Simulation summary

Task: estimate the DFT (PBEsol) result for tetragonal Sr2HfTiO6 (space group No. 87) (+1.2% biaxial strain in the (001) plane).
Answer: strain-induced change in total energy 3.267 meV per atom and half-trace of the in-plane stress tensor (compression negative) 3.672 GPa

Q: What does ADP (force field) give for rhombohedral TaCu (space group No. 166) (+2.25% biaxial strain in the (0001) plane, other dimensions held) (remark: doubtful: it relaxed to a cell whose proportions differ from the given one's by over 8%)?
A: The strain-induced change in total energy is 16.57 meV per atom and the half-trace of the in-plane stress tensor (compression negative) is 7.012 GPa.

Q: What does PET-OMat-S (machine-learned potential) give for rhombohedral Mg3ZnSn2O8 (space group No. 166) (+1.6% uniaxial strain along [0001])?
A: The strain-induced change in total energy is 2.032 meV per atom and the uniaxial stress (tension positive) is 3.492 GPa.

Task: estimate the DFT (LDA) result for cubic Cs2AgYCl6 (space group No. 225) (-2% biaxial strain in the (001) plane).
Answer: strain-induced change in total energy 5.179 meV per atom and half-trace of the in-plane stress tensor (compression negative) -1.577 GPa

Task: estimate the DFT (r2SCAN) result for L12 Pd3Sn (space group No. 221) (+1% uniaxial strain along [111]).
Answer: strain-induced change in total energy 0.933 meV per atom and uniaxial stress (tension positive) 1.893 GPa

Task: estimate the PBE+D3(BJ) result for monoclinic HfZrS2TeSe (space group No. 6) (-1.2% biaxial strain in the (001) plane).
Answer: strain-induced change in total energy 3.022 meV per atom and half-trace of the in-plane stress tensor (compression negative) -1.394 GPa

Task: estimate the DFT (PBE) result for SrHfBi2Sb4 (space group P4/mmm) (+3% biaxial strain in the (001) plane) (remark: doubtful: it includes the strain energy of another functional's geometry).
Answer: strain-induced change in total energy -3.867 meV per atom

Q: What does MACE-MPA-0 (machine-learned potential) give for orthorhombic ordered Sc0.5In0.5N (space group No. 31) (+0.8% uniaxial strain along [001])?
A: The strain-induced change in total energy is 0.255 meV per atom and the uniaxial stress (tension positive) is 0.670 GPa.

Q: What does DFT (LDA) give for monoclinic NbSnS2Se2 (space group No. 10) (-1.6% biaxial strain in the (100) plane) (remark: doubtful)?
A: The strain-induced change in total energy is 3.705 meV per atom.

Task: estimate the GFN1-xTB (tight binding) result for orthorhombic SnSi2Ge3 (space group No. 21) (+2% biaxial strain in the (001) plane).
Answer: strain-induced change in total energy 5.783 meV per atom and half-trace of the in-plane stress tensor (compression negative) 1.859 GPa

Q: What does rigid-ion Morse (force field) give for orthorhombic ZrSi2O6 (space group No. 21) (+1.2% biaxial strain in the (001) plane)?
A: The strain-induced change in total energy is 1.320 meV per atom and the half-trace of the in-plane stress tensor (compression negative) is 0.997 GPa.

Q: What does DFT (PBE) give for Ge3Sn3N8 (space group P-6) (+2.4% biaxial strain in the (0001) plane, other dimensions held)?
A: The strain-induced change in total energy is 13.27 meV per atom and the half-trace of the in-plane stress tensor (compression negative) is 6.213 GPa.

Q: What does DFT (PBE) give for cubic BiCl3 (space group No. 221) (-1% biaxial strain in the (001) plane)?
A: The strain-induced change in total energy is 2.468 meV per atom and the half-trace of the in-plane stress tensor (compression negative) is -0.985 GPa.

Q: What does DFT (PBE) give for CuAu-ordered GaAs0.5Sb0.5 (space group No. 115) (+3% uniaxial strain along [001])?
A: The strain-induced change in total energy is 4.269 meV per atom.

Task: estimate the PET-MAD-S 1.6 (machine-learned potential) result for tetragonal SrPbTi2O6 (space group No. 123) (-1% uniaxial strain along [001]).
Answer: strain-induced change in total energy 1.057 meV per atom and uniaxial stress (tension positive) -2.790 GPa

Task: estimate the DFT (PBEsol) result for o-HfO2 (space group No. 29) (+3% biaxial strain in the (001) plane).
Answer: strain-induced change in total energy 26.39 meV per atom and half-trace of the in-plane stress tensor (compression negative) 12.18 GPa